Compound & Space group & System & Functional & Result \\
\hline
SrMgPd & - & thin (100)-oriented layer, about 8 Å thick, with Au for the outermost Pd & PBEsol & mean distance to the nearest neighbour 2.832 Å; height between the outermost atoms 6.689 Å; distance from a replaced site to the nearest atom of the rest of the film 2.634 Å \\
MgZn$_{3}$S$_{3}$Se(11$\bar{2}$0) slab & P3m1, #156 & 3.9 Å film & HSE06 & mean distance to the nearest neighbour 2.289 Å; distance between the film's outermost nuclei 2.550 Å; shortest distance between two atoms 2.260 Å \\
Cs2Pb2STe2 & C2/m & (010) surface, 7.9 Å film & HSE06 & mean distance to the nearest neighbour 2.953 Å; distance between the film's outermost nuclei 5.563 Å; shortest distance between two atoms 2.575 Å \\
Sc$_{2}$Bi$_{2}$Sb$_{2}$Te$_{9}$ & Cm, #8 & two-dimensional structure, 1 layer & r²SCAN+D3(BJ) & mean distance to the nearest neighbour 2.935 Å; height between the outermost atoms 7.617 Å; lattice constant a 4.225 Å; lattice constant b 22.21 Å \\
Mg$_{2}$Zn$_{3}$Al$_{2}$ & - & thin (010)-oriented layer, about 10 Å thick (on the ordered crystal's own axes), with Ag for the outermost Mg & PBEsol & mean distance to the nearest neighbour 2.745 Å; height between the outermost atoms 8.308 Å; distance from a replaced site to the nearest atom of the rest of the film 2.690 Å \\
Mg$_{4}$Ag$_{3}$Sn(11$\bar{2}$0) slab & R$\bar{3}$m, #166 & 11.8 Å film & r²SCAN & mean distance to the nearest neighbour 2.849 Å; distance between the film's outermost nuclei 10.04 Å; shortest distance between two atoms 2.792 Å \\
InAl$_{2}$Sb$_{3}$(010) slab & Cc, #9 & 20.0 Å film & HSE06 & mean distance to the nearest neighbour 2.688 Å; distance between the film's outermost nuclei 18.28 Å; shortest distance between two atoms 2.634 Å \\
MgNiSi(010) slab & Pnma, #62 & 11.9 Å film & r²SCAN & mean distance to the nearest neighbour 2.401 Å; distance between the film's outermost nuclei 10.15 Å; shortest distance between two atoms 2.206 Å \\